Calculated properties

Compound; Symmetry; Case; experimental value; Method; Remark; Result
Bi3 Se1 Te2; P3m1, No. 156; neutral antisite Se on the Bi sublattice (SeBi) (site 6 of 6), relative to the pure elements, supercell of 36 atoms; -; optB88-vdW; doubtful: it includes the strain energy of another functional's geometry; defect formation energy -0.2 eV
MoAl5; P6322; (10-10) surface, 12.8 Å film; -; DFT-PBE; -; work function 4.1 eV
delta′-dititanium nitride; -; (110) facet, film thickness 5.9 Å; -; DFT-PBE; -; work function 3.3 eV
rock-salt NaF; Fm-3m; K substituting for Na, 1 in 16; undoped NaF (NaCl structure, Fm-3m): band gap 11.6 eV; HSE06@PBE; -; "theoretical widest gap near the Fermi level 8.356 eV; theoretical gap between filled and empty levels 8.356 eV"
Al3 Fe2 Ni1; P3̄m1, No. 164; -; -; DFT-PBE; doubtful: it includes the strain energy of another functional's geometry; energy of mixing from FeAl and NiAl in the Pm-3m structure -18.19 meV/atom
CdI2-type titanium(IV) telluride; -; 2D sheet, number of layers: 5; -; r2SCAN+D3(BJ); -; density of states within about 0.2 eV of the Fermi level 0.412 states/eV per atom
Hf1 O8 Si2 Sn1; Fmm2, No. 42; -; -; DFT-PBE; doubtful: it includes the strain energy of another functional's geometry; energy of formation -2.5 eV/atom
TaP; P-6m2; (11-20) surface, 6.6 Å film; -; WC; -; work function 4.3 eV
Pt1 S4 Sn1; C2/m, No. 12; 2D sheet, number of layers: 2; -; DFT-r2SCAN; -; mean electron mass 0.50 m_e
C1 N1 Ti2; R3̄m, No. 166; neutral vacant Ti site (VTi), relative to the pure elements, supercell of 28 atoms; -; DFT-r2SCAN; -; defect formation energy 5.8 eV
Cu2 Pd5; C2/m, No. 12; (100) facet, film thickness 5.5 Å; -; WC; doubtful: it includes the strain energy of another functional's geometry; surface energy 1.9 J/m2
As1 Ga1 In1 P1; Pmn2₁, No. 31; -; -; GFN1-xTB (tight binding); -; volume 24 Å³/atom
Pd1 Pt1 Si2; Pmc2₁, No. 26; -; -; MACE-MPA-0 (machine-learned potential); -; bulk modulus 166 GPa
Al1 N3 Sc1 Y1; P3m1, No. 156; -; -; DFT-PBE; -; "lattice constant a 3.209 Å; lattice constant c 7.772 Å; density 4.859 g/cm³; mean distance to the nearest neighbour 2.230 Å; shortest distance between two atoms 2.161 Å"
As5 O9 Tl3; P31m, No. 157; -; -; rev-vdW-DF2; -; "lattice constant a 8.405 Å; lattice constant c 5.423 Å; density 5.665 g/cm³; mean distance to the nearest neighbour 1.942 Å; mean spacing of the layers 5.423 Å"
B20 AuBe; -; (001) facet, film thickness 4.7 Å; -; DFT-r2SCAN; -; "mean distance to the nearest neighbour 2.330 Å; distance between the film's outermost nuclei 2.744 Å; shortest distance between two atoms 2.330 Å"